Simulation summary

Crystal & Symmetry & System & Functional & Result \\
\hline
ZnGeH6 & R-3 & Cu substituting for Zn, 1 in 4 & MS-B86bl & density of states N(E) averaged over approximately E$_{F}$ ± 0.4 eV 0.104 states/eV per atom \\
Pt2Si3 & P63/mmc & Au substituting for Pt, 1 in 16 & r²SCAN & density of states N(E) averaged over approximately E$_{F}$ ± 0.4 eV 0.262 states/eV per atom \\
tetragonal Ba$_{2}$MgPd$_{4}$In$_{3}$ & P-4m2, no. 115 & neutral Mg$_{\mathrm{Pd}}$ (site 1 of 3), 30-atom cell & GGA-PBEsol & density of states N(E) averaged over approximately E$_{F}$ ± 0.4 eV 0.573 states/eV per atom \\
orthorhombic MoWSi$_{6}$C$_{8}$ & Amm2, no. 38 & - & DFT-LDA & density of states N(E) averaged over approximately E$_{F}$ ± 0.4 eV 0.512 states/eV per atom \\
body-centered cubic vanadium & - & - & r2SCAN+D3(BJ)-ATM+SOC & density of states N(E) averaged over approximately E$_{F}$ ± 0.4 eV 1.568 states/eV per atom \\
orthorhombic Nb$_{12}$PtSn$_{3}$ & Pmmm, no. 47 & neutral V$_{\mathrm{Nb}}$ (site 1 of 5), 32-atom cell & r2SCAN+SOC & density of states N(E) averaged over approximately E$_{F}$ ± 0.4 eV 0.895 states/eV per atom \\
D019 MoCo$_{3}$ & - & - & r2SCAN+rVV10 & density of states N(E) averaged over approximately E$_{F}$ ± 0.4 eV 0.699 states/eV per atom; DOS spin polarization near E$_{F}$ 3.10 %; highest spin moment of any atom 0.789 μ_B \\
tetragonal HfZr$_{3}$Ti$_{2}$Ni$_{2}$ & I4mm, no. 107 & - & MS1 & density of states N(E) averaged over approximately E$_{F}$ ± 0.4 eV 1.059 states/eV per atom \\
WMo9Ge4Si2 & P1 & Al substituting for Si (next to 10 Mo), 1 in 4 & HSE & density of states N(E) averaged over approximately E$_{F}$ ± 0.4 eV 0.433 states/eV per atom \\
trigonal LaCuGa & P31m, no. 157 & Pd$_{\mathrm{Cu}}$ (next to 3 Ga and 6 La), 1 in 18 & r²SCAN & density of states N(E) averaged over approximately E$_{F}$ ± 0.4 eV 0.531 states/eV per atom \\
monoclinic Ti$_{2}$CPb & C2/m, no. 12 & - & DFT-LDA & density of states N(E) averaged over approximately E$_{F}$ ± 0.4 eV 0.596 states/eV per atom \\
Y2RhSi2 & C2/m & neutral Rh vacancy, 30-atom cell & r²SCAN & density of states N(E) averaged over approximately E$_{F}$ ± 0.4 eV 0.587 states/eV per atom \\
MgPt4Pd4 & I4/mmm & - & mBEEF & density of states N(E) averaged over approximately E$_{F}$ ± 0.4 eV 0.960 states/eV per atom \\
tetragonal Sr$_{2}$Pd$_{4}$CuGa$_{3}$ & P-4m2, no. 115 & Zn$_{\mathrm{Pd}}$ (site 1 of 3), 6.25% Zn & GGA-PBEsol & density of states N(E) averaged over approximately E$_{F}$ ± 0.4 eV 0.478 states/eV per atom \\
tetragonal Ba$_{2}$Fe$_{2}$OSe$_{2}$F$_{2}$ & I4/mmm, no. 139 & neutral Fe$_{\mathrm{i}}$, 36-atom cell & HSE & density of states N(E) averaged over approximately E$_{F}$ ± 0.4 eV 0.043 states/eV per atom; DOS spin polarization near E$_{F}$ -99.95 %; M$_{tot}$ per cell 34 μ_B; highest spin moment of any atom 3.450 μ_B \\
orthorhombic SrPbSi & Pnma, no. 62 & - & EV93 & density of states N(E) averaged over approximately E$_{F}$ ± 0.4 eV 0.513 states/eV per atom \\
orthorhombic Pd$_{3}$In$_{2}$As & Cmc2$_{1}$, no. 36 & - & BEEF-vdW & density of states N(E) averaged over approximately E$_{F}$ ± 0.4 eV 0.441 states/eV per atom \\
tetragonal Ba$_{4}$MgIn & P4/mmm, no. 123 & - & r2SCAN+SOC & density of states N(E) averaged over approximately E$_{F}$ ± 0.4 eV 0.968 states/eV per atom \\
tetragonal Co$_{3}$NiSi$_{8}$ & P4/mmm, no. 123 & As$_{\mathrm{Si}}$ (next to 2 Co and 2 Ni), 1 in 32 & HSE & density of states N(E) averaged over approximately E$_{F}$ ± 0.4 eV 0.200 states/eV per atom \\
tetragonal NbCr$_{2}$Pd$_{9}$ & P4/mmm, no. 123 & neutral V$_{\mathrm{Pd}}$ (site 3 of 4), 48-atom cell & EV93 & density of states N(E) averaged over approximately E$_{F}$ ± 0.4 eV 0.850 states/eV per atom; DOS spin polarization near E$_{F}$ 51.62 %; M$_{tot}$ per cell 25.79 μ_B; highest spin moment of any atom 3.257 μ_B \\
tetragonal RuCo$_{3}$Si$_{4}$ & P4/mmm, no. 123 & - & GGA-PBEsol & density of states N(E) averaged over approximately E$_{F}$ ± 0.4 eV 0.686 states/eV per atom \\
cubic BaOsO$_{3}$ & - & - & DFT-LDA & density of states N(E) averaged over approximately E$_{F}$ ± 0.4 eV 0.640 states/eV per atom; highest spin moment of any atom 0.000 μ_B \\
tetragonal NbIrCo$_{2}$ & P4/mmm, no. 123 & Ni$_{\mathrm{Co}}$, 1 in 16 & HSE & density of states N(E) averaged over approximately E$_{F}$ ± 0.4 eV 0.351 states/eV per atom \\
monoclinic BaLaPd$_{2}$P$_{2}$ & C2/m, no. 12 & - & vdW-DF-C09 & density of states N(E) averaged over approximately E$_{F}$ ± 0.4 eV 0.328 states/eV per atom \\